formula, space group, case, theory, remark, result
BaTa6O16, Amm2, "P substituting for O (site 4 of 10), 1 in 32", r²SCAN, -, net spin magnetic moment per cell 1 μ_B; largest local magnetic moment (spin contribution) 0.484 μ_B
CsAlTe2, No. 5, "Sb_Te defect (4-fold site), site fraction 1/16", LDA, -, net spin magnetic moment per cell 1 μ_B; largest local magnetic moment (spin contribution) 0.629 μ_B
CuAu-ordered copper indium disulfide, -, "Te_In defect, site fraction 1/8", r2SCAN+D3(BJ), -, net spin magnetic moment per cell 1 μ_B; largest local magnetic moment (spin contribution) 0.227 μ_B
FeNbF6, Fm-3m, "Ta substituting for Nb, 1 in 4", r²SCAN, -, net spin magnetic moment per cell 12 μ_B; largest local magnetic moment (spin contribution) 3.672 μ_B
La2NiPtO6, C2/m, "neutral Pt-on-La antisite, 30-atom cell", r2SCAN+rVV10, not the ground state; doubtful, net spin magnetic moment per cell 7 μ_B
In3GaAl2P6, Pm, "neutral P vacancy (site 6 of 6), 24-atom cell", r²SCAN, doubtful: two programs disagree under PBEsol, net spin magnetic moment per cell 1.003 μ_B
ScZnCrO4, No. 74, "neutral Cr_Sc defect, cell size N_atoms = 28", vdW-DF-C09, -, net spin magnetic moment per cell 3 μ_B; largest local magnetic moment (spin contribution) 2.742 μ_B
MgBi2F12, No. 2, "O_F defect (site 4 of 6), site fraction 1/24", r2SCAN+D3(BJ), -, net spin magnetic moment per cell 1 μ_B; largest local magnetic moment (spin contribution) 0.910 μ_B
Na2In2SiS6, No. 9, "Sb_S defect (site 1 of 6), site fraction 1/24", GGA-PBEsol, -, net spin magnetic moment per cell 1 μ_B; largest local magnetic moment (spin contribution) 0.398 μ_B
SrBi2Al2O7, No. 155, "Pb_Bi defect, site fraction 1/8", GGA-PBEsol, -, net spin magnetic moment per cell 1 μ_B; largest local magnetic moment (spin contribution) 0.168 μ_B
rhombohedral double perovskite Ba2BiTaO6, -, "La_Ba defect, site fraction 1/8", TM, -, net spin magnetic moment per cell 1 μ_B; largest local magnetic moment (spin contribution) 0.301 μ_B
cesium sodium iron chloride (Cs2NaFeCl6), No. 139, "S_Cl defect, site fraction 1/18", r2SCAN+rVV10, -, net spin magnetic moment per cell 14 μ_B; largest local magnetic moment (spin contribution) 4.062 μ_B